First-principles data

Fe7C3 (P63mc) / r2SCAN meta-GGA / principal component of the electric field gradient at the carbon site: -0.75 ×10²¹ V/m² / C quadrupolar asymmetry parameter η<sub>Q</sub>: 0.71
Mg2Au2Zn (P4/mbm) / r2SCAN meta-GGA / principal component of the electric field gradient at the magnesium site: 1.31 ×10²¹ V/m² / Mg quadrupolar asymmetry parameter η<sub>Q</sub>: 0.37 / abs(C<sub>Q</sub>) for Mg: 6.32 MHz / highest pure quadrupole resonance frequency of magnesium: 1.85 MHz / principal component of the electric field gradient at the zinc site: 8.12 ×10²¹ V/m² / Zn quadrupolar asymmetry parameter η<sub>Q</sub>: 0.00
MgTi<sub>2</sub>VO<sub>6</sub> (R3) / r2SCAN+U / principal component of the electric field gradient at the magnesium site: 0.61 ×10²¹ V/m² / Mg quadrupolar asymmetry parameter η<sub>Q</sub>: 0.00 / abs(C<sub>Q</sub>) for Mg: 2.92 MHz / highest pure quadrupole resonance frequency of magnesium: 0.877 MHz / principal component of the electric field gradient at the vanadium site: 1.16 ×10²¹ V/m² / V quadrupolar asymmetry parameter η<sub>Q</sub>: 0.00
TaNi<sub>4</sub>Zn<sub>5</sub> (P4/mmm) / r2SCAN meta-GGA / principal component of the electric field gradient at the tantalum site: 19.9 ×10²¹ V/m² / Ta quadrupolar asymmetry parameter η<sub>Q</sub>: 0.00 / abs(C<sub>Q</sub>) for Ta: 1527 MHz / highest pure quadrupole resonance frequency of tantalum: 327 MHz
RbMgRhCl<sub>6</sub> (P312) / r2SCAN+rVV10 / principal component of the electric field gradient at the rubidium site: -4.43 ×10²¹ V/m² / Rb quadrupolar asymmetry parameter η<sub>Q</sub>: 0.00 / abs(C<sub>Q</sub>) for Rb: 14.3 MHz / highest pure quadrupole resonance frequency of rubidium: 7.15 MHz / principal component of the electric field gradient at the magnesium site: 0.30 ×10²¹ V/m² / Mg quadrupolar asymmetry parameter η<sub>Q</sub>: 0.00
trigonal LiMgMoF6 (P-31c, no. 163) / r2SCAN+U / principal component of the electric field gradient at the fluorine site: 8.04 ×10²¹ V/m² / F quadrupolar asymmetry parameter η<sub>Q</sub>: 0.66
Ni<sub>4</sub>Zn<sub>3</sub>Ga (Pmma) / r2SCAN meta-GGA / principal component of the electric field gradient at the gallium site: -2.19 ×10²¹ V/m² / Ga quadrupolar asymmetry parameter η<sub>Q</sub>: 0.20 / abs(C<sub>Q</sub>) for Ga: 9.05 MHz / highest pure quadrupole resonance frequency of gallium: 4.56 MHz
BaMg<sub>4</sub>Ge<sub>2</sub>Si (P4/mmm) / r2SCAN meta-GGA / principal component of the electric field gradient at the silicon site: 0.39 ×10²¹ V/m² / Si quadrupolar asymmetry parameter η<sub>Q</sub>: 0.00
YRuSb (Pnma) / r2SCAN meta-GGA / principal component of the electric field gradient at the yttrium site: -5.31 ×10²¹ V/m² / Y quadrupolar asymmetry parameter η<sub>Q</sub>: 0.48 / principal component of the electric field gradient at the ruthenium site: 7.37 ×10²¹ V/m² / Ru quadrupolar asymmetry parameter η<sub>Q</sub>: 0.84 / abs(C<sub>Q</sub>) for Ru: 81.9 MHz / highest pure quadrupole resonance frequency of ruthenium: 22.3 MHz
CaNi<sub>6</sub>Zn<sub>6</sub> (Immm) / r2SCAN meta-GGA / principal component of the electric field gradient at the calcium site: 0.45 ×10²¹ V/m² / Ca quadrupolar asymmetry parameter η<sub>Q</sub>: 0.04 / abs(C<sub>Q</sub>) for Ca: 0.440 MHz / highest pure quadrupole resonance frequency of calcium: 0.094 MHz
La5IrGe2N (Cmc21) / r2SCAN meta-GGA / principal component of the electric field gradient at the nitrogen site: -2.05 ×10²¹ V/m² / N quadrupolar asymmetry parameter η<sub>Q</sub>: 0.72 / abs(C<sub>Q</sub>) for N: 1.01 MHz / highest pure quadrupole resonance frequency of nitrogen: 0.942 MHz
TaNb<sub>4</sub>Rh<sub>5</sub> (P4/mmm) / r2SCAN meta-GGA / principal component of the electric field gradient at the tantalum site: -0.60 ×10²¹ V/m² / Ta quadrupolar asymmetry parameter η<sub>Q</sub>: 0.00 / abs(C<sub>Q</sub>) for Ta: 46.3 MHz / highest pure quadrupole resonance frequency of tantalum: 9.92 MHz
Sr<sub>2</sub>Cu<sub>3</sub>Si<sub>5</sub> (Ibam) / r2SCAN meta-GGA / principal component of the electric field gradient at the strontium site: 2.66 ×10²¹ V/m² / Sr quadrupolar asymmetry parameter η<sub>Q</sub>: 0.36 / abs(C<sub>Q</sub>) for Sr: 19.6 MHz / highest pure quadrupole resonance frequency of strontium: 3.24 MHz
Li<sub>2</sub>AcPO (Cmcm) / r2SCAN meta-GGA / principal component of the electric field gradient at the phosphorus site: 2.76 ×10²¹ V/m² / P quadrupolar asymmetry parameter η<sub>Q</sub>: 0.64 / principal component of the electric field gradient at the oxygen site: -1.58 ×10²¹ V/m² / O quadrupolar asymmetry parameter η<sub>Q</sub>: 0.89 / abs(C<sub>Q</sub>) for O: 0.976 MHz / highest pure quadrupole resonance frequency of oxygen: 0.263 MHz
Na<sub>2</sub>FeAtO<sub>6</sub> (P2<sub>1</sub>/c) / r2SCAN+U / principal component of the electric field gradient at the sodium site: -0.76 ×10²¹ V/m² / Na quadrupolar asymmetry parameter η<sub>Q</sub>: 0.37 / abs(C<sub>Q</sub>) for Na: 1.92 MHz / highest pure quadrupole resonance frequency of sodium: 0.984 MHz / principal component of the electric field gradient at the iron site: -0.73 ×10²¹ V/m² / Fe quadrupolar asymmetry parameter η<sub>Q</sub>: 0.82
SrAg<sub>2</sub>AuIn (Imm2) / r2SCAN meta-GGA / principal component of the electric field gradient at the strontium site: 3.86 ×10²¹ V/m² / Sr quadrupolar asymmetry parameter η<sub>Q</sub>: 0.28 / abs(C<sub>Q</sub>) for Sr: 28.5 MHz / highest pure quadrupole resonance frequency of strontium: 4.71 MHz / principal component of the electric field gradient at the indium site: -6.79 ×10²¹ V/m² / In quadrupolar asymmetry parameter η<sub>Q</sub>: 0.26
K2NaPO4 (I-4) / r2SCAN meta-GGA / principal component of the electric field gradient at the sodium site: 2.11 ×10²¹ V/m² / Na quadrupolar asymmetry parameter η<sub>Q</sub>: 0.00 / abs(C<sub>Q</sub>) for Na: 5.30 MHz / highest pure quadrupole resonance frequency of sodium: 2.65 MHz / principal component of the electric field gradient at the phosphorus site: 0.37 ×10²¹ V/m² / P quadrupolar asymmetry parameter η<sub>Q</sub>: 0.00
Cs<sub>2</sub>MnI<sub>2</sub>Br<sub>4</sub> (I4/mmm) / r2SCAN+U+rVV10 / principal component of the electric field gradient at the bromine site: 32.0 ×10²¹ V/m² / Br quadrupolar asymmetry parameter η<sub>Q</sub>: 0.07 / abs(C<sub>Q</sub>) for Br: 239 MHz / highest pure quadrupole resonance frequency of bromine: 120 MHz
K<sub>2</sub>NHS<sub>2</sub>O<sub>7</sub> (P2<sub>1</sub>/c) / r2SCAN meta-GGA / principal component of the electric field gradient at the nitrogen site: -13.0 ×10²¹ V/m² / N quadrupolar asymmetry parameter η<sub>Q</sub>: 0.96 / abs(C<sub>Q</sub>) for N: 6.44 MHz / highest pure quadrupole resonance frequency of nitrogen: 6.38 MHz / principal component of the electric field gradient at the hydrogen site: 3.03 ×10²¹ V/m² / H quadrupolar asymmetry parameter η<sub>Q</sub>: 0.19
CaAs<sub>2</sub>O<sub>6</sub> (P6<sub>3</sub>/mcm) / r2SCAN meta-GGA / principal component of the electric field gradient at the calcium site: -3.16 ×10²¹ V/m² / Ca quadrupolar asymmetry parameter η<sub>Q</sub>: 0.00 / abs(C<sub>Q</sub>) for Ca: 3.11 MHz / highest pure quadrupole resonance frequency of calcium: 0.667 MHz / principal component of the electric field gradient at the arsenic site: 1.34 ×10²¹ V/m² / As quadrupolar asymmetry parameter η<sub>Q</sub>: 0.00
LaNiRuP2 (I-4m2) / r2SCAN meta-GGA / principal component of the electric field gradient at the phosphorus site: 1.34 ×10²¹ V/m² / P quadrupolar asymmetry parameter η<sub>Q</sub>: 0.21
Sc<sub>3</sub>CrGa<sub>3</sub>Ge<sub>2</sub> (P-62m) / r2SCAN meta-GGA / principal component of the electric field gradient at the germanium site: -8.15 ×10²¹ V/m² / Ge quadrupolar asymmetry parameter η<sub>Q</sub>: 0.01 / abs(C<sub>Q</sub>) for Ge: 38.6 MHz / highest pure quadrupole resonance frequency of germanium: 6.44 MHz
CaLaAgS<sub>3</sub> (Cmcm) / r2SCAN meta-GGA / principal component of the electric field gradient at the lanthanum site: 6.77 ×10²¹ V/m² / La quadrupolar asymmetry parameter η<sub>Q</sub>: 0.17 / abs(C<sub>Q</sub>) for La: 33.7 MHz / highest pure quadrupole resonance frequency of lanthanum: 7.21 MHz
RbBi<sub>2</sub>Br<sub>7</sub> (P-1) / r2SCAN+rVV10 / principal component of the electric field gradient at the rubidium site: 0.73 ×10²¹ V/m² / Rb quadrupolar asymmetry parameter η<sub>Q</sub>: 0.77 / abs(C<sub>Q</sub>) for Rb: 2.37 MHz / highest pure quadrupole resonance frequency of rubidium: 1.30 MHz
Ni<sub>3</sub>CoTe<sub>8</sub> (C2/m) / r2SCAN+rVV10 / principal component of the electric field gradient at the cobalt site: 2.09 ×10²¹ V/m² / Co quadrupolar asymmetry parameter η<sub>Q</sub>: 0.12 / abs(C<sub>Q</sub>) for Co: 21.2 MHz / highest pure quadrupole resonance frequency of cobalt: 4.53 MHz
Pd<sub>13</sub>Ge<sub>2</sub> (P-1) / r2SCAN meta-GGA / principal component of the electric field gradient at the germanium site: -4.42 ×10²¹ V/m² / Ge quadrupolar asymmetry parameter η<sub>Q</sub>: 0.79 / abs(C<sub>Q</sub>) for Ge: 20.9 MHz / highest pure quadrupole resonance frequency of germanium: 3.31 MHz
CuC6H8O4·2H2O (P-1) / r2SCAN+rVV10 / principal component of the electric field gradient at the copper site: -9.92 ×10²¹ V/m² / Cu quadrupolar asymmetry parameter η<sub>Q</sub>: 0.08 / abs(C<sub>Q</sub>) for Cu: 52.8 MHz / highest pure quadrupole resonance frequency of copper: 26.4 MHz
ZnTlSb (Pnma) / r2SCAN+rVV10 / principal component of the electric field gradient at the zinc site: 2.66 ×10²¹ V/m² / Zn quadrupolar asymmetry parameter η<sub>Q</sub>: 0.20 / abs(C<sub>Q</sub>) for Zn: 7.86 MHz / highest pure quadrupole resonance frequency of zinc: 2.34 MHz / principal component of the electric field gradient at the thallium site: -6.16 ×10²¹ V/m² / Tl quadrupolar asymmetry parameter η<sub>Q</sub>: 0.94
YbAg<sub>2</sub>Se<sub>2</sub> (P-3m1) / r2SCAN meta-GGA / principal component of the electric field gradient at the silver site: -0.75 ×10²¹ V/m² / Ag quadrupolar asymmetry parameter η<sub>Q</sub>: 0.00 / principal component of the electric field gradient at the selenium site: 5.51 ×10²¹ V/m² / Se quadrupolar asymmetry parameter η<sub>Q</sub>: 0.00
Nb<sub>2</sub>VSi<sub>6</sub> (C222) / r2SCAN meta-GGA / principal component of the electric field gradient at the niobium site: -2.98 ×10²¹ V/m² / Nb quadrupolar asymmetry parameter η<sub>Q</sub>: 0.44 / abs(C<sub>Q</sub>) for Nb: 23.0 MHz / highest pure quadrupole resonance frequency of niobium: 3.78 MHz / principal component of the electric field gradient at the vanadium site: 2.41 ×10²¹ V/m² / V quadrupolar asymmetry parameter η<sub>Q</sub>: 0.60
BiRuTe (P2<sub>1</sub>/c) / r2SCAN meta-GGA / principal component of the electric field gradient at the bismuth site: 71.4 ×10²¹ V/m² / Bi quadrupolar asymmetry parameter η<sub>Q</sub>: 0.33 / abs(C<sub>Q</sub>) for Bi: 729 MHz / highest pure quadrupole resonance frequency of bismuth: 120 MHz / principal component of the electric field gradient at the ruthenium site: -5.23 ×10²¹ V/m² / Ru quadrupolar asymmetry parameter η<sub>Q</sub>: 0.29
NaAgP<sub>2</sub>O<sub>6</sub> (C2/c) / r2SCAN meta-GGA / principal component of the electric field gradient at the phosphorus site: -8.40 ×10²¹ V/m² / P quadrupolar asymmetry parameter η<sub>Q</sub>: 0.50